First-principles data

C12H24MnN10O10 (No. 2) by r²SCAN+rVV10 => bulk modulus B0 20 GPa
InCuDy (No. 189) by DFT-r2SCAN => bulk modulus B0 85 GPa
ordered CaPtIn1.5Ga0.5 (No. 8) by DFT-r2SCAN => bulk modulus B0 75 GPa
monazite-type praseodymium orthovanadate by DFT-r2SCAN => bulk modulus B0 111 GPa
Li2S2O7 (No. 62) by DFT-r2SCAN => bulk modulus B0 39 GPa
AlYCa (No. 194) by DFT-r2SCAN => bulk modulus B0 45 GPa
MnSrF6 (No. 148) by r²SCAN+U => bulk modulus B0 16 GPa
WFe2Ba3O9 (No. 186) by r²SCAN+U => bulk modulus B0 129 GPa